First-principles data

| Compound | Space group | Method | Calculated lowest direct band-gap energy E_dir [eV] |
|---|---|---|---|
| BaAgBiTe3 | P21/m | DFT-r2SCAN | 1.006 |
| cobalt(III) chloride | P-31m | AK13 | 1.761 |